V2W5C2N5 (P3m1) | MS2 (remark: doubtful: it includes the strain energy of another functional's geometry) | formation energy per atom: -0.4 eV per atom
VPt2SSe5, neutral vacancy on the Pt sublattice (next to 6 Se) in a sheet, 27-atom simulation cell | PBEsol (remark: doubtful: the moment doesn't fit the electron count, so bands are partly filled on this k-mesh) | total spin moment per cell: 2.731 μB | maximum spin magnetic moment on a single atom: 0.872 μB
β-Y2NCl3 | RS-DDH | calculated largest eigenvalue gap in the neighborhood of the Fermi level: 3.802 eV | calculated ε(lowest unoccupied) − ε(highest occupied): 3.802 eV
Ti3Nb3Al10 (Cmmm), substitutional Ta impurity at the Nb site (next to 12 Al), 1 out of 6 | PBEsol | substitution energy: 0.4 eV
Cu2CdSiS2Te2 (Fmm2) | HSE06 | cell volume per atom: 24 Å3/atom
Sc2NiAl (Pmm2), neutral vacancy on the Ni sublattice, 32-atom supercell, elemental reference states | PET-OMat-S (machine-learned potential) | E_f: 1.7 eV
MgPbSnS3 (P3m1), (11-20) surface, 9.9 Å film | LDA (remark: doubtful: it includes the strain energy of another functional's geometry) | surface energy per unit area: 0.6 J/m2
In2Te(0001) surface (P-3m1), 16.6 Å thick film | SevenNet-l3i5 (machine-learned potential) | surface energy per unit area: 0.1 J/m2